DFT results

hybrid DFT (HSE06) gives the nitrogen-zinc pair (N$_\text{O}$–Zn$_\text{Ga}$) in beta-gallium oxide (lowest-energy configuration for each charge state) (remark: the pair may not be bound; the supercell may bias an open shell's anisotropy; its two charges lie on unlike sites or axes; not checked against measurements) a CTL (-1/-2) referenced to the valence band edge, cell volume changed hydrostatically by -1.5% of 3.175 eV, a CTL (-1/-2) referenced to the valence band edge, cell volume changed hydrostatically by +1.5% of 3.070 eV, an ε(-1/-2) − E$_{VBM}$ at -2% biaxial (001) strain of 3.200 eV, an ε(-1/-2) − E$_{VBM}$ at +2% biaxial (001) strain of 2.970 eV, a (-1/-2) charge transition level above the VBM at -1% strain under uniaxial stress along [100] of 3.140 eV and a (-1/-2) charge transition level above the VBM at +1% strain under uniaxial stress along [100] of 3.102 eV.

r2SCAN with HSE06 band edges predicts that a chromium interstitial in wurtzite beryllium oxide (remark: a lower state may be missing; less sure for a partly filled d or f shell; an unsure finite-size correction; the host's gap may be too narrow) has a trap level E$_{t}$ − E$_{v}$ (3+/2+) of 4.05 eV, a trap depth E$_{c}$ − E$_{t}$ (3+/2+) of 5.51 eV, a trap level E$_{t}$ − E$_{v}$ (2+/+) of 5.18 eV and a trap depth E$_{c}$ − E$_{t}$ (2+/+) of 4.38 eV.

LAK on r2SCAN geometries gives an O atom (bonded to 3 Zn; to 4 Zn without the defect; 3.76 Å from the defect) at an O vacancy holding one H (charge +1; as H on metal; the missing O was bonded to 1 In and 3 Zn; nearest metals In at 2.0 Å, Zn at 2.1 Å, Zn at 2.3 Å, Zn at 3.1 Å and Zn at 3.2 Å) in indium zinc oxide (amorphous, 1 In per 5 Zn) (remark: such values missed their lab check; a learned potential made the glass) an oxygen-17 quadrupolar coupling C_Q of 4.44 MHz.

r2SCAN+rVV10 predicts that a surface W atom (bonded to 10 W, and to O and Si of the adsorbate; 0.1 Å above the adsorbate-free surface's top heavy atom) beside intact adsorbed Si(OEt)4 on bare W(110) slab (surface coverage 0.88 nm⁻²) (remark: partly dissociated, with a bond stretched by over 18%; at best metastable, as a reacted form is lower) has a smallest bonded W–W distance of 2.72 Å, a d$_{max}$(W–W) of 3.24 Å, a W–O(ads) bond length of 2.32 Å and a W–Si(ads) bond length of 2.57 Å.

PBE0-D3(BJ)/SMD//B3LYP-D4 gives the aqueous wet-etch step in which two HF together break the Si-N bond of the SiCN model Si(CH$_{3}$)(NH$_{2}$)$_{2}$-NHSiH$_{3}$ (3 more waters included explicitly, 1 mol dm⁻³ etchant with its components already associated, proceeds associatively) (remark: this method missed its lab check) a ΔG of adduct intermediate IM4 with respect to the separate reactants at 25 °C of -47.9 kJ mol⁻¹, a Gibbs free energy of TS5 (H transfer) relative to the separated reactants at 25 °C of -39.8 kJ mol⁻¹, a relative free energy ΔG of the adduct IM5 at 25 °C (separated reactants taken as zero) of -36.2 kJ mol⁻¹, a free energy of the sixth transition state (Si-N bond breaking) relative to the isolated reactants at 25 °C of -30.9 kJ mol⁻¹ and a relative free energy of the product complex (PC) at 25 °C, with the sum of the isolated reactants set to zero of -100.6 kJ mol⁻¹.

rev-vdW-DF2 gives the reaction Si2H6* → SiH3SiH2* + H* on Si-terminated C54-TiSi2(111) precovered with 1.7 C6H6 per nm² (1.82 nm² cell) (remark: this method missed its lab check on clean surfaces' barriers) a reverse activation energy relative to the separately adsorbed products of 0.37 eV and an E$_{TS}$ relative to the gas-phase reactant of -0.59 eV.

DFT (r2SCAN) predicts that cleavage on the (001) plane of Cu3Sn in Pmmn (D0a structure, axes b < c < a, cut between atomic planes 1.51 Å apart, with Sn outermost on both sides) (remark: not checked against measurements) has a relaxed cleavage energy (sum over both faces, 1×1 cell) of 1.707 J/m2, an ideal work of separation W$_{sep}$ to create two unrelaxed surfaces of 1.788 J/m2, a peak tensile stress in unrelaxed cleavage of 11.8 GPa, an opening displacement at peak traction of 0.51 Å and an ideal work of separation per severed bond (no relaxation) of 0.22 eV.

DFT (r2SCAN) gives H interstitial near the amorphous ZrO$_{2}$/amorphous Al$_{2}$O$_{3}$ interface (site in a-ZrO$_{2}$ at 4.2 Å from interface no. 2, bound to 1 O in the +1 state and to 2 Zr in the -2 state, Fermi energy at the a-ZrO$_{2}$ valence band edge, vs. H$_{2}$ molecules) (remark: one site in one model; not checked against measurements) an E$_{form}$(q = +1) of -2.28 eV, an E$_{form}$(q = -1) of 3.36 eV and an E$_{form}$(q = -2) of 7.37 eV.

rev-vdW-DF2 predicts that O$_{2}$* → 2 O* on hfac-precovered Ru(0001) (1.3 hfac nm⁻²) (1.59 nm² cell, hfac: hexafluoroacetylacetonate) (remark: this method missed its lab check on clean surfaces' barriers; an adsorbed state may be short-lived; it may split as it lands; no saddle was found on the path) has an energy barrier of the proposed pathway from the adsorbed reactant of 0.00 eV.

rev-vdW-DF2 predicts that SiBr$_{2}$N(CH$_{3}$)$_{2}$(ads) → N(CH$_{3}$)$_{2}$(ads) + SiBr$_{2}$(ads) on Mo/Si-terminated t-MoSi$_{2}$(110) (remark: this method missed its lab check) has an activation energy from the adsorbed reactant of 0.94 eV.

rev-vdW-DF2 predicts that Al(CH3CH(CH2)CH3)3I adsorbed on Al/Cu-terminated θ-CuAl2(101) has a net Bader charge of the adsorbate of -0.74 e, a work function change upon adsorption at one adsorbate per 1.88 nm² of -0.01 eV and a harmonic ν$_{max}$ of the adsorbate of 3006 cm⁻¹.

rev-vdW-DF2 gives an ordered monolayer of the silanetriol C8H20O3Si (O-H* + R-Si(OH)3 → O-Si(OH)2R* + H2O, R = octyl) on hydroxylated monoclinic HfO$_{2}$($\bar{1}$11) with 2.3 terminal and 2.3 bridging OH per nm² (Γ = 2.29 molecules nm⁻², 1/cell) (remark: this kind of calculation missed its lab check; the silanes aren't cross-linked; protons moved, so the layer isn't quite the equation's product; includes a rearrangement of the surface) a film thickness from the topmost atom of the uncoated substrate to the topmost atom of the monolayer, ignoring hydrogen of 5.1 Å.

DFT (r2SCAN) gives a Zn atom (neighbours O at 1.94, 2.02 and 2.10 Å; H at 1.63 Å; nearest metal Ga at 2.86 Å; 1.63 Å from the defect) at an O vacancy holding two H (charge +2; as one H on metal and a hydroxyl; the missing O was bonded to 2 Ga and 2 Zn; nearest metals Ga at 1.9 Å, Zn at 1.9 Å, Ga at 2.4 Å, Zn at 2.5 Å and Zn at 3.3 Å) in amorphous Ga-Zn oxide (Ga:Zn = 2:1) (remark: not checked against measurements; a learned potential made the glass; without the cell's charged background, about 0.2 eV higher per unit of positive charge; with the core hole its sign may differ) an initial-state zinc 1s core-electron binding energy minus its mean value in the film without defects of 0.87 eV and an initial-state Zn 1s core-level binding energy shift relative to the same atom in the defect-free structure of 0.51 eV.

r2SCAN+rVV10//rev-vdW-DF2 predicts that the reaction Rh(cod)(Cp)* → Rh(cyclo[CCHCHCHCH])(cod)* + H* on Rh(111) precovered with 7.6 O per nm² (1.57 nm² cell, cod: 1,5-cyclooctadiene) (remark: the same calculation in rev-vdW-DF2 missed its lab check on clean surfaces' barriers; the layer has a lower arrangement that the search missed; the layer rearranges into a higher form than its reference, and a lower one may exist; the search may have missed a lower arrangement of the layer; any barrier to entering the layer is left out; the slab's lower magnetic state isn't used) has an E$_{TS}$ relative to the gas-phase reactant of -1.11 eV.

r2SCAN+rVV10 predicts that SiH$_{2}$Cl$_{2}$ on the unhydrogenated diamond(100) (2×1) surface with symmetric C–C dimers (molecular adsorption, coverage 0.99 nm⁻²) (remark: a lower magnetic state wasn't used; at best metastable, as a reacted form is lower in r2SCAN+rVV10) has a net Bader charge of the adsorbate of -0.01 e and a vacuum energy level shift on adsorption of -0.40 eV.

HSE06 on r2SCAN geometries gives an O atom (bonded to 2 In and 1 Ga; 3.02 Å from the defect) at an O vacancy (charge 0; the missing O was bonded to 2 In and 2 Ga; nearest metals In at 1.7 Å, Ga at 1.7 Å, In at 2.1 Å, Ga at 2.9 Å and Ga at 3.6 Å) in indium gallium oxide (amorphous, 2 In per 1 Ga) (remark: such values missed their lab check; a learned potential made the glass; includes a lasting rearrangement of the glass) an oxygen-17 quadrupolar coupling C_Q of -4.00 MHz.

r2SCAN+rVV10//rev-vdW-DF2 predicts that the reaction 2 Ru(Me-amd)2(CO)2(g) + 3 SiH4(g) → Ru2Si3(s) + 4 CH3NCCH2(g) + 2 C2H4(g) + 4 CO(g) + 4 H2(g) + 4 NH3(g) (Me-amd: N,N'-dimethylacetamidinate) (remark: this method missed its lab check, putting depositions too far uphill) has a reaction energy (electronic) of 6.76 eV, a ΔG at 200 °C with each gas at 1 bar of -2.90 eV, a ΔG at 300 °C with each gas at 1 bar of -4.77 eV and a ΔG at 400 °C with each gas at 1 bar of -6.63 eV.

PBEsol on r2SCAN+rVV10 geometries gives a free-standing (111) film of 6 cation layers cut from polar orthorhombic (Pca21) HfO2 (polar axis c, with 1 × (OH⁻ added on the positive face and H⁺ added on the negative face), doped with 1 Si for Hf per 45 Å² cell, dopants in the middle layers) (remark: not checked against measurements) a reaction energy for Si doping from alpha-cristobalite, expelling monoclinic-phase HfO$_{2}$ of 1.956 eV per Si.

RPBE//rev-vdW-DF2 predicts that the dissociation of adsorbed CH$_{3}$CHNCH$_{3}$ into adsorbed CH$_{3}$CNCH$_{3}$ and H on Ni/Si-terminated NiSi(010) (b < a < c setting) (remark: not checked against measurements) has a reaction energy for separately adsorbed reactants and products of -0.08 eV.

DFT (LDA) predicts that Be+Sn co-substituted rocksalt AlN (cation-site fractions: 16.7% Be, 16.7% Sn) (fully relaxed, single Al$_{32}$Be$_{8}$Sn$_{8}$N$_{48}$ SQS) (remark: not checked against measurements) has an a lattice parameter of 4.114 Å.

r2SCAN molecular dynamics predicts that the gallium recoil atom in gallium nitride (GaN) in P6$_{3}$mc, No. 186 (B4 (wurtzite) structure, knock-on atom with 4 bonds to N, 192-atom box at 0 K, knock-on direction [-0.73 1 -0.27 -0.28], 43° from aiming at a first neighbour, N atom at forward distance 3.6 Å and lateral offset 1.0 Å) (remark: not checked against measurements; the damage is inferred, as a replacement chain ran right across the periodic cell; from the kinematics of one head-on collision with a free atom) has a lowest H ion impact energy that can deliver the threshold recoil for any residual damage of 1050 eV, a lowest He ion impact energy that can deliver the threshold recoil for any residual damage of 287 eV, a lowest B ion impact energy that can deliver the threshold recoil for any residual damage of 127 eV, a lowest F ion impact energy that can deliver the threshold recoil for any residual damage of 87.7 eV, a lowest Ar ion impact energy that can deliver the threshold recoil for any residual damage of 63.7 eV and a lowest As ion impact energy that can deliver the threshold recoil for any residual damage of 59.1 eV.

PBE0-D3(BJ)/SMD//B3LYP-D4 gives H$_{3}$O⁺-assisted Si–O bond scission of Si(OH)$_{3}$-OH by aqueous H$_{3}$PO$_{4}$ (3 more waters included explicitly, 1 mol dm⁻³ etchant with its components already associated, proceeds associatively) (remark: this method missed its lab check) a Gibbs free energy barrier at 25 °C (largest rise from the reactants or any preceding minimum) of 55.8 kJ mol⁻¹ and a log10 of the Eyring rate constant per bond (s⁻¹) at 25 °C and 1 M preassociated etchant of 3.0.

RPBE on rescaled r2SCAN geometries predicts that a freestanding 1.02-nm-diameter nanowire oriented along the [100] direction of triniobium aluminide (Nb$_{3}$Al) in Pm$\bar{3}$n, No. 223 (24 atoms per unit cell, composition Al$_{6}$Nb$_{18}$, T = 300 K, transport along the wire axis) (remark: not checked against measurements) has a ballistic conductance of 3.83 G₀, a ballistic electrical conductance divided by cross-section area of 0.360 ×10¹⁵ S/m², a ballistic conductance per unit area relative to bulk of 0.374, a ratio of electrical conductivity to that of the bulk for a common constant relaxation time of 0.255 and a majority-spin ballistic conductance fraction G$_{maj}$/(G$_{maj}$ + G$_{min}$) of 70 %.

RPBE on r2SCAN geometries gives Au on W's site in amorphous W36Si14N50 (mean over sites) (remark: not checked against measurements; a learned potential made the glass; the glass settled further at some sites) a substitution energy with bulk Au and bulk W as reference states of 1.22 eV.

r2SCAN with HSE06 band edges + a polaron self-interaction correction predicts that erbium incorporated on the silicon sublattice in silicon carbodiimide nitride (Si$_{2}$CN$_{4}$) in Aea2, No. 41 (remark: the host's gap may be too narrow; this method missed its lab check; 4f levels left out) has a trap level E$_{t}$ − E$_{v}$ (0/−) of 1.43 eV and a trap depth E$_{c}$ − E$_{t}$ (0/−) of 4.35 eV.

TASK gives interstitial H near the interface of pseudomorphic Ge on Si(001) (7.3 Å into the Ge from interface 1, bonded to 2 Ge at charge +1, bonded to 1 Ge at charge -1) (remark: one site in one model; one charge is only metastable; a charge may be bound only by the small cell; the same calculation in HSE06 missed its lab check) a 0/-1 trap level above the germanium valence band edge of -0.25 eV.

LAK + defect scattering theory gives the oxygen-vacancy pair (O$_\text{i}$–V$_\text{Si}$) in lanthanum disilicide (LaSi$_{2}$) in I4$_{1}$/amd, No. 141 (remark: not checked against measurements) an orientationally averaged specific residual resistivity (dilute limit) of 30.8 μΩ cm per at.%.

r2SCAN+rVV10 predicts that the reaction S-H* + Ti(NMe2)4 → S-Ti(NMe2)3* + HNMe2 (first ligand exchange) on Ge(100)-(2×1) with each dimer carrying SH on one atom and H on the other, SH always on the same side of the row (periodic surface cell, 1.28 nm²) has a r(Ti-S), bond formed, in the product geometry of 2.40 Å.

r2SCAN on r2SCAN+rVV10 geometries gives a surface Cu atom (bonded to 8 Cu, and to Cl of the adsorbate; level with the adsorbate-free surface's top heavy atom; one of 4 alike) beside the adsorbed product of the step SiH2Cl2 → SiH2Cl* + Cl* on bare Cu(100) slab (surface coverage 0.99 nm⁻²) (remark: the product may have lower forms) a ground-state Bader charge of Cu of 0.13 e and a final-state Bader charge of Cu, including the core-hole charge of 0.61 e.

r2SCAN+rVV10 predicts that the polar Pca2₁ phase of ZrO$_{2}$ with 6.25 cat.% Sn ((111) film, -2% biaxial strain, one Zr$_{30}$Sn$_{2}$O$_{64}$ SQS) has an average AIM (Bader) charge of Sn of 2.61 e, an average AIM (Bader) charge of Zr of 2.69 e and an average AIM (Bader) charge of O of -1.34 e.

optB88-vdW//rev-vdW-DF2 predicts that SiHCl$_{3}$* dissociation into SiCl$_{3}$* and H* on Si-terminated Mo$_{3}$Si(110) with 16.3 preadsorbed O atoms per nm² (cell cross-section 1.35 nm^2) (remark: the same calculation in rev-vdW-DF2 missed its lab check on clean surfaces' barriers; the surface itself rearranges; counts from the reactant's rearranged layer; the top may be too high, as its layer is in a higher form than the reactant's; the search may have missed a lower arrangement of the layer; may include a further rebuilding of the surface; only an estimate, as no saddle converged) has an E$_{TS}$ relative to the gas-phase reactant of 0.59 eV.

LDA on r2SCAN+rVV10 geometries predicts that an MFM capacitor at 0 V (ferroelectric: tetragonal P4mm PbTiO$_{3}$ (001), both electrodes: Pt (001)) (17 cation planes, PbO-terminated, fcc Pt strained to the film, abrupt single-domain model, Ba in place of all the outermost cations at the top interface, polarized away from the top interface) (remark: the same calculation in HSE06 missed its lab check) has an n-type Schottky barrier with polarisation pointing away from the interface of 1.21 eV, an n-type Schottky barrier with polarisation pointing towards the interface of 0.69 eV, an E$_{F}$ − E$_{V}$ at the interface that the polarisation points away from of 0.42 eV and a hole Schottky barrier height with polarization pointing toward the interface of 0.94 eV.